DFT results

r²SCAN gives GaAl5As6 (Cm) an As-site bond length averaged over the 4 nearest neighbours of 2.458 Å.
PBE+D3(BJ) predicts that ordered HfSe₁.₅Te₀.₅ (P3̄m1, #164) has an a of 3.745 Å, a c-axis length of 24.93 Å, a density of 7.914 g/cm^3 and a nearest-neighbor distance averaged over all atoms of 2.717 Å.